At the r2SCAN level, orthorhombic ZrMo5 (Cmmm, No. 65) shows a calculated band gap of 0.00 eV.
According to HISS, triclinic Pt2Te2ClF3 (P1, No. 1) has a calculated band gap of 2.52 eV.
At the MS-PBEl level, orthorhombic Hf2V2C3N (Pmmm, No. 47) (in the unit cell of Hf2Ta2C3N) shows a calculated band gap of 0.00 eV.
At the HSE06 level, CsRb5Cl2Br4 (C2/m) shows a calculated band gap of 5.47 eV.
At the HSE06 level, VCo2Zn (P4/mmm) (+4.5% shear strain between [110] and [001]) shows a calculated band gap of 0.00 eV.
According to vdW-DF3-opt2, rock-salt InSe (Fm-3m) has a calculated band gap of 0.00 eV. Experiment gives InSe (γ) a band gap of 1.25 eV (direct, bulk).
According to HSE06, orthorhombic CoNi4 (Immm, No. 71) has a calculated band gap of 0.00 eV.
According to r2SCAN, tetragonal YSe2 (P4/nmm, No. 129) has a calculated band gap of 0.00 eV.